DFT results

Calculations on TeS3O8 (C2) with PBEsol yield a mean distance from the S site to its first shell of neighbours of 1.533 Å.
With r2SCAN, we obtain for WPS5 (C2/c) a mean distance from the S site to its first shell of neighbours of 2.151 Å.
Calculations on CsLaCdS3 (Cmcm) with HSE06 (remark: doubtful: the result may have an error that comes from the set-up or the analysis) yield a mean distance from the S site to its first shell of neighbours of 2.687 Å.
Calculations on C18H8N4S2 (C2/m) with r2SCAN+D3(BJ) yield a mean distance from the S site to its first shell of neighbours of 1.662 Å.
With r2SCAN, we obtain for LiS8 (Cm) a mean distance from the S site to its first shell of neighbours of 1.895 Å.
Calculations on La4AgS7 (C2/m) with r2SCAN yield a mean distance from the S site to its first shell of neighbours of 2.797 Å.
With r2SCAN, we obtain for BaAl4S7 (C2/c) a mean distance from the S site to its first shell of neighbours of 2.254 Å.
Calculations on C4H4S2 (P2_1) with HSE06+D3 yield a mean distance from the S site to its first shell of neighbours of 1.497 Å.
Calculations on C4H8N2S4 (C2/m) with r2SCAN+D3(BJ) yield a mean distance from the S site to its first shell of neighbours of 1.691 Å.
Calculations on Ag6AsPS8 (Pm) (on the lattice of Ag6AsPSe8) with r2SCAN (remark: doubtful: the result may have an error that comes from the set-up or the analysis) yield a mean distance from the S site to its first shell of neighbours of 2.453 Å.
Calculations on C7H8S (P2_1) with rVV10 yield a mean distance from the S site to its first shell of neighbours of 1.366 Å.
With r2SCAN, we obtain for ordered Sr0.5Ca0.5S2 (C2/m) a mean distance from the S site to its first shell of neighbours of 2.104 Å.